dimerized Si(100) (2×1) carrying 2.5 Cl atoms/nm² on former OH sites of an adlayer of one OH and one H per dimer, with all OH lined up on one side of the row, recoil ejection of Cl from the surface, kick along the outward normal to the Cl atom, which has 1 Cl-Si bond to the surface and lies 0.16 Å below the highest atom, 1.18 nm² cell at 0 K
functional: r2SCAN molecular dynamics
remark: this method missed its lab check on differences between elements' cohesive energies; from the kinematics of one elastic head-on hit from behind, so not a sputtering threshold
kinematic minimum of the He ion energy for producing the threshold recoil: 13.6 eV
kinematic minimum of the Ne ion energy for producing the threshold recoil: 5.37 eV
kinematic minimum of the Ar ion energy for producing the threshold recoil: 4.98 eV
kinematic minimum of the Kr ion energy for producing the threshold recoil: 5.94 eV
kinematic minimum of the Xe ion energy for producing the threshold recoil: 7.41 eV
critical electron-beam energy for recoil ejection: 74.7 keV